Calculated properties

At the DFT-r2SCAN level, CsBe2Cl5 (space group P31m, no. 157) shows an electronic permittivity of 2.73.